1. Ba7O2(O2)5 [Cmcm]: GW (G0W0@HSE06) calculated electronic band gap 4.37 eV
2. NaPO3 [P31]: HSE06 calculated min. direct gap 7.03 eV, ρ 2.30 g/cm³, signed distance to the hull of all other phases (positive above) 47 meV/atom; vs observed: NaPO3 (amorphous): density 2.48 g/cm³ (metaphosphate glass)